Mg2SeTe (space group I-42d) (-2.4% biaxial strain in the (001) plane) was studied in mTASK, where its calculated E_gap equals 4.99 eV.

tetragonal Ge3Si2C (space group No. 119) (at 5 GPa) was studied in BEEF-vdW, where its calculated E_gap equals 0.00 eV.

rhombohedral ordered InAs0.8Sb0.2 (space group No. 160) (constrained to the In5P4Sb lattice) was studied in r²SCAN, where its calculated E_gap equals 0.00 eV.

As measured, In0.5Ga0.5Sb (alloy, F-43m) has a band gap of 0.43 eV. monoclinic ordered In0.5Ga0.5Sb (space group No. 10) was studied in HSE06, where its calculated E_gap equals 0.00 eV.

orthorhombic YAlO3 (-2.4% biaxial strain in (001), no Poisson relaxation) was studied in mBEEF, where its calculated E_gap equals 6.32 eV.

Within HSE06, orthorhombic W3ZnCd2Al6 (space group No. 69) is found to have a calculated E_gap of 0.00 eV.

Within HISS, tetragonal Ti2CuIn (space group No. 123) is found to have a calculated E_gap of 0.00 eV.

rhombohedral LaYO2 (space group No. 166) was studied in HISS, where its calculated E_gap equals 0.00 eV.